Calculations on Ba2SrCu3As3 (R32, #155) (+1% strain along [11-20], no Poisson relaxation) with HSE06 (remark: doubtful) yield a calculated smallest direct gap of 0.613 eV.
Calculations on C6H5AsO3 (P21/m, #11) (at 1 gigapascals) with vdW-DF3-opt1 yield a calculated smallest direct gap of 2.320 eV.
With r2SCAN, we obtain for Ag2CO3 (P21/m) a calculated smallest direct gap of 1.530 eV.
Calculations on BiAt3 (R-3, #148) with LDA yield a calculated smallest direct gap of 1.751 eV.
With PBEsol, we obtain for 3C-silicon carbide (biaxially strained by -1% in the (111) plane) a calculated smallest direct gap of 4.398 eV. When unstrained SiC (3C, F-43m) is measured, the smallest direct gap is 6.0 eV (298 K).
Calculations on ZnCN2 (R-3m) with WC yield a calculated smallest direct gap of 3.289 eV.
Calculations on BaAu2SiS3Se (P1, #1) with SG4 yield a calculated smallest direct gap of 1.061 eV.
Calculations on Ca4HgTe4S (Immm, #71) with MS1 yield a calculated smallest direct gap of 0.962 eV.
Calculations on In8As7Sb (I-42m, #121) with HSE06 yield a calculated smallest direct gap of 0.281 eV.
Calculations on Cs2SnCl2At2 (I4/mmm, #139) with SCAN yield a calculated smallest direct gap of 1.757 eV.
With TPSSh, we obtain for CO2 (Pnma) (at 2 GPa) a calculated smallest direct gap of 8.221 eV.
Calculations on Li4H16PN3C4O12 (P1, #1) with HISS yield a calculated smallest direct gap of 8.200 eV.
Calculations on cubic double perovskite ScPb2TaO6 (at 12 gigapascals) with LDA yield a calculated smallest direct gap of 2.535 eV.
Calculations on RuIn3 (P42/mnm, #136) with HSE06 yield a calculated smallest direct gap of 1.079 eV.
Calculations on C38H40Cl6N6O2S2 (P-1, #2) (at 0.5 gigapascals) with DD-r2SCANH yield a calculated smallest direct gap of 1.208 eV.
With OFR2, we obtain for Li2AlBSe4 (I-4, #82) a calculated smallest direct gap of 2.734 eV.
With HSE06+D3(BJ), we obtain for Sc2S2Se (R3m, #160) a calculated smallest direct gap of 2.854 eV and a hole mass (harmonic mean over directions) of 0.754 m_e.
Calculations on GaAl3P4 (Pmm2, #25) (biaxially strained by -0.75% in the (100) plane) with PBEsol yield a calculated smallest direct gap of 1.366 eV.
Calculations on HfSnS2Se2 (Cm, #8) with HSE06+D3(BJ) (remark: doubtful) yield a calculated smallest direct gap of 1.073 eV.
With PBEsol, we obtain for Rb3VTe4 (I-43m, #217) a calculated smallest direct gap of 0.634 eV.
Calculations on InAl3SbAs3 (P3m1, #156) (biaxially strained by -2% in the (0001) plane) with HSE06 yield a calculated smallest direct gap of 1.230 eV, an energy relative to the unstrained cell of 9.687 meV/atom and a mean in-plane stress, positive in tension of -3.083 GPa.
With DD-r2SCANH, we obtain for CsCdCoH6 (P312, #149) (at 12 gigapascals) a calculated smallest direct gap of 4.767 eV.
Calculations on Mg3Nb6O11 (P-3m1, #164) (biaxially strained by -2.25% in the (0001) plane) with MN12-SX yield a calculated smallest direct gap of 1.768 eV.
Calculations on In6WO12 (R-3, #148) (under +3.6% shear between [1-100] and [0001]) with r2SCAN yield a calculated smallest direct gap of 2.701 eV.